Simulation summary

WC gives Ca9Ag18Cd2Ga16 in I4mm (close pair) a density of states within about 0.4 eV of the Fermi level of 0.485 states/eV per atom.

LDA predicts that the point defect Al_{Si} (site 2 of 5) in CGe6Si5 in Pm (1 of 10 replaced) has a density of states within about 0.4 eV of the Fermi level of 0.149 states/eV per atom.

HSE06 gives ZnBi2O4 in C2/m a calculated band gap of 3.1 eV.

r²SCAN+rVV10 predicts that Ga7NiSb8 in P-4m2 (distant pair) (remark: doubtful) has an interaction energy of the pair (negative for attraction) of 0.135 eV.

r²SCAN predicts that CsHg in P-1 has a density of states within about 0.4 eV of the Fermi level of 0.707 states/eV per atom.

HSE06 gives the point defect Au_{Cu}[0] in AuCuIn4 in P4/mmm (relative to the pure elements, supercell of 24 atoms) (remark: doubtful: it includes the strain energy of another functional's geometry) a formation energy of -0.6 eV.

PBEsol+D3(BJ) predicts that the point defect Br_{Se} (site 1 of 7) in a sheet of Ga6In2SSe7 (1 of 14 replaced) has a work function of 3.8 eV.

LDA predicts that Cd4Se5Zn(11-20) in R3m (slab thickness = 8.5 Å) (remark: doubtful: it includes the strain energy of another functional's geometry) has a surface energy of 0.4 J/m².

r²SCAN predicts that CoRu5Ta2 in P4/mmm has a volume of 14 Å³ per atom.

r²SCAN+D3(BJ) gives the (100) surface of Al2BP3 in Imm2 (3.6 Å film) a surface energy of 0.9 J/m².

LDA gives P substituting for As in KZnAs in P-6m2 (1 in 12) (remark: doubtful: it includes the strain energy of another functional's geometry) a substitution energy of 0.0 eV.

HSE06 gives Hg3Te5Zn2(100) in C2 (slab thickness = 5.0 Å) a calculated smallest direct gap of 2.643 eV.

PBEsol gives Al5CoIr4(110) in P4/mmm (slab thickness = 6.3 Å) a magnetic moment of 0.0 μB per atom.

HSE06 gives KAgReCl6 in P312 a largest spin moment on one atom of 2.602 μB.

v2-sregTM predicts that a slab cut parallel to the (100) plane of AgLa2Sn2 (≈8-Å-thick layer, indices in the ordered crystal's lattice basis) has a work function of 3.0 eV.

HSE06 predicts that the point defect V_{Mg}[0] (site 2 of 3) in Cd5Mg3Te8 in Pm (relative to the pure elements, supercell of 32 atoms) (remark: doubtful: it includes the strain energy of another functional's geometry) has a formation energy of 4.5 eV.

TM predicts that the point defect Mg_{Zn} in antiperovskite CNi3Zn (1 of 8 replaced) (remark: doubtful: it includes the strain energy of another functional's geometry) has a substitution energy of -0.5 eV.

r²SCAN gives the point defect Ga_{Au} (8-fold site) in Au4Ba3La in P4/mmm (1 of 16 replaced) a density of states within about 0.4 eV of the Fermi level of 0.717 states/eV per atom.

r²SCAN gives the (11-20) surface of MgPb2S2Se in P3m1 (4.1 Å film) an ionization energy of 5.4 eV.

PET-OMAD-S (machine-learned potential) gives Pt8Ru in I4/mmm (remark: without LO-TO splitting) a highest zone-center phonon of 183 cm⁻¹.

PET-OMat-S (machine-learned potential) predicts that NbO4V(010) in Cmm2 (slab thickness = 10.0 Å) has a surface energy of 0.6 J/m².

BEEF-vdW gives AlLa5Mg4 in P4/mmm (remark: doubtful: it includes the strain energy of another functional's geometry) a formation energy of -0.2 eV per atom.

r²SCAN+D3(BJ)-ATM gives a two-dimensional crystal of CuC4N2H4Cl2 in C2/m (3 ML) a hole mass (harmonic mean over directions) of 1.536 m_e and a largest spin moment on one atom of 0.610 μB.

PET-OMat-S (machine-learned potential) gives NbW8 in I4/mmm (remark: without LO-TO splitting) a highest zone-center phonon of 247 cm⁻¹.

optPBE-vdW gives a neutral N vacancy (site 2 of 3) in Ti2CrN3 in P-3m1 (48-atom cell, from the pure elements) (remark: doubtful: it includes the strain energy of another functional's geometry) a formation energy of 2.0 eV.

HSE06 predicts that AgScSe3Sr in Cmcm has a calculated band gap of 1.8 eV.

PBEsol predicts that Au5In2(100) in C2/c (slab thickness = 13.1 Å) has a surface energy of 0.9 J/m².

sX-LDA predicts that the (11-20) surface of AlBN2 in R3m (5.7 Å film) has a calculated smallest direct gap of 3.703 eV.

PBEsol gives the point defect Mn_{i}[0] in Br2H4MnO2 in C2/m (relative to the pure elements, supercell of 36 atoms) (remark: not the ground state) a formation energy of 2.3 eV.

r²SCAN predicts that Fe5GaTi4(110) in P4/mmm (slab thickness = 6.2 Å) (remark: doubtful) has a mean distance to the nearest neighbour of 2.523 Å, a distance between the film's outermost nuclei of 5.198 Å and a shortest distance between two atoms of 2.453 Å.

HSE06 predicts that a neutral H interstitial in Ti2InN in R3m (28-atom cell, from the pure elements) (remark: doubtful: it includes the strain energy of another functional's geometry) has a formation energy of -0.1 eV.

optB88-vdW gives Ge4HfTi(110) in C2/m (slab thickness = 8.9 Å) (remark: doubtful: it includes the strain energy of another functional's geometry) a surface energy of 1.2 J/m².